Simulation summary

r²SCAN+rVV10 run on amorphous Al2O3 film surface with an areal OH density of 7.2/nm², reaction O-H* + Mo(NtBu)2(NMe2)2 → O-Mo(NtBu)2(NMe2)* + HNMe2 (Mo(NtBu)2(NMe2)2 = bis(tert-butylimido)bis(dimethylamido)molybdenum) at a full inhibitor layer of ethanol (bound by EtOH + OH* → C2H5O* + H2O; 5.4 per nm²), less one molecule per cell,, 1.11 nm² cell (remark: not checked against measurements; one patch of a glass that a learned potential made; the slab has a lower form) finished: energy change of reaction from isolated reactants to adsorbed products = 0.56 eV, reaction energy from the separated reactants to the separated products = 1.05 eV
DD-PBE0 on HSE06 geometries run on 4H-silicon carbide, F at the C position paired with N at the C position, 4H polytype, charge +1, spin 1/2, on the hexagonal site of C and the quasi-cubic site of C, about C1 symmetry, nucleus: Si with 3 C at 1.87 to 1.99 Å, 3.11 Å from the atom with the most spin (remark: this charge is never the stable one) finished: net spin within the atom's Voronoi cell = 0.064 electrons
DLPNO-CCSD(T)/CBS//B3LYP-D4 plus ωB97M-V/SMD solvation run on the aqueous cleavage of the Si-C bond of Si(CH3)3-CH3 (a cluster model of a low-k organosilicate) by HF, 3 further explicit waters, etchant at 1 mol/L, direct path with no adduct (remark: this method missed its lab check) finished: ΔG‡(25 °C, largest rise from reactants or any earlier minimum) = 173.4 kJ mol⁻¹, log10 of the per-bond transition state theory rate in s⁻¹ at 25 °C in 1 M etchant = -17.6
rev-vdW-DF2 run on CCCC adsorbed on the Al/Rh termination of RhAl(110) (remark: this method missed its lab check) finished: formation energy relative to CH4(g) and H2(g) = 7.96 eV
r²SCAN run on polar orthorhombic (Pca21) ZrO2 with Ge on 6.25% of the cation sites, (111) film at -2% biaxial strain, one quasi-random Zr30Ge2O64 cell, single domain, axis 1 the long one and 3 along the polarization as counted from fluorite (remark: not checked against measurements) finished: effective piezoelectric coefficient d33,f of a clamped film along the film normal = -16.82 pm/V
ωB97X-D3(BJ) run on gaseous Mo(N2), name: (dinitrogen)molybdenum finished: Hirshfeld charge on Mo = 0.00 e, Hirshfeld charge on the dinitrogen ligand = 0.00 e, integrated spin density on the Mo atom (Hirshfeld partitioning) = 5.98, Hirshfeld spin population on the dinitrogen ligand = 0.02
r²SCAN with spin–orbit coupling + Boltzmann transport with a constant relaxation time run on hexagonal InMg3 (space group P63/mmc, #194), r2SCAN structure (remark: the same calculation in r2SCAN missed its lab check on Hall coefficients for a constant mean free path; the mean Hall coefficient's sign depends on the scattering that is assumed) finished: ordinary Hall effect (OHE) coefficient in a weak a-axis magnetic field at 295 K (negative for electrons) = 0.034 ×10⁻¹⁰ m³/C, R_H (ordinary, B → 0, B ∥ c, T = 295 K, negative if electron-like) = -0.351 ×10⁻¹⁰ m³/C, direction-averaged initial slope dρ_H/dB of the ordinary Hall resistivity at 295 K (negative if electron-like) = -0.094 ×10⁻¹⁰ m³/C
r²SCAN+rVV10//rev-vdW-DF2 run on HCOOH adsorbed on Rh(111) already carrying 4.0 CH3C adsorbates per square nanometre, 1.01 nm² cell (remark: the same calculation in rev-vdW-DF2 missed its lab check on clean surfaces; an adsorbed state may be short-lived; the slab's lower magnetic state isn't used) finished: change in adsorbate binding energy from the clean surface (positive = weakened, negative = strengthened) = 0.02 eV
r²SCAN run on hcp Ru (space group P63/mmc), Y on Ru's site (remark: the same calculation in PBEsol missed its lab check) finished: lowest eigenvalue of the elastic dipole tensor (positive for lattice expansion) = 18.7 eV, middle principal value of the elastic dipole tensor P_ij (positive = expands the crystal) = 18.7 eV, largest principal value of the elastic dipole tensor (positive for lattice expansion) = 26.0 eV
r²SCAN+rVV10 on rescaled rev-vdW-DF2 geometries run on Ta in place of one Co atom 0.9 Å below the Co/Si-terminated CoSi(100) surface (remark: the same calculation in rev-vdW-DF2 missed its lab check on pure metals; the slab may have a lower magnetic state; the clean slab may be magnetic) finished: E_sub (Ta from Ta(s), Co to FM Co(s)) = 0.83 eV
r²SCAN run on amorphous Ga-Zn oxide (Ga:Zn = 5:1), O atom (neighbours Ga at 1.84 Å (which has 5 O), Ga at 1.85 Å (3 O), Zn at 2.04 Å (5 O); 3.24 Å from the defect) at an O vacancy (charge +1; the missing O was bonded to 3 Ga; nearest metals Ga at 1.6 Å, Ga at 2.7 Å, Ga at 2.8 Å, Ga at 3.1 Å and Ga at 3.4 Å) (remark: a learned potential made the glass; this form is never the stable one in HSE06) finished: s-like net spin within the atom's PAW radius = 0.007 electrons, spin-up minus spin-down p occupancy of the atom's PAW sphere = 0.063 electrons
r²SCAN + Boltzmann transport with a constant relaxation time run on tetragonal Re4YSi2 (space group P42/mnm, #136), r2SCAN structure (remark: this method missed its lab check on Hall coefficients for a constant mean free path; so anisotropic that a polycrystal's value can lie far from the mean) finished: ordinary Hall effect (OHE) coefficient in a weak a-axis magnetic field at 295 K (negative for electrons) = 1.30 ×10⁻¹⁰ m³/C, R_H (ordinary, B → 0, B ∥ c, T = 295 K, negative if electron-like) = 0.051 ×10⁻¹⁰ m³/C, direction-averaged initial slope dρ_H/dB of the ordinary Hall resistivity at 295 K (negative if electron-like) = 0.883 ×10⁻¹⁰ m³/C
rev-vdW-DF2//r²SCAN+rVV10 run on chlorinated monoclinic HfO2(-111), with 9.2 Cl per nm², reaction Hf* + 4 Cl* + 2 pyridine(g) → Hf vacancy + HfCl4(py)2(g) (py = pyridine) at a top Hf atom (originally bonded to 4 O and 3 Cl), 1.31 nm² cell (remark: not checked against measurements; includes the strain of a crowded layer; may include a rearrangement of the surface) finished: overall ΔE per removed atom = -1.11 eV
ωB97M-V//r²SCAN+rVV10 run on a-Si3N4 with 4.3 NH2/nm² and 4.3 NH/nm², reaction N-H* + RuCpEt(CO)2 → N-Ru(C5H5)(CO)2* + C2H6 (RuCpEt(CO)2 = dicarbonyl(cyclopentadienyl)(ethyl)ruthenium), 1.16 nm² cell (remark: r2SCAN+rVV10 missed its lab check on barriers; its edge-sharing tetrahedra may be unusually reactive; one patch of a glass that a learned potential made; the slab has a lower form) finished: E_TS − E_IS, with the adsorbed state as initial state (IS) = 2.65 eV, ΔE‡ relative to the separated reactants = 1.78 eV
PBEsol on r²SCAN+rVV10 geometries run on substrate-free ZrO2 film 2 cation layers thick, cut parallel to the (001) plane of the monoclinic P21/c crystal, bare (remark: not checked against measurements; it may have no barrier to the lower form; only metastable) finished: surface energy σ (mean of both faces) = 1.73 J m-2, relative energy ΔE referenced to monoclinic P21/c bulk = 1446.8 meV per cation, absolute difference in E_vac between the top and bottom surfaces = 0.04 eV
r²SCAN-D4/SMD//B3LYP-D4 run on H2PO4⁻-assisted hydrolysis of the Si–O bond in Si(OH)3-OSiH3 (SiO2 cluster model) in aqueous solution, 3 further explicit waters, etchant at 1 mol/L, associative path (remark: this method missed its lab check) finished: ΔG‡(25 °C, largest rise from reactants or any earlier minimum) = 48.7 kJ mol⁻¹, log10 of the per-bond transition state theory rate in s⁻¹ at 25 °C in 1 M etchant = 4.3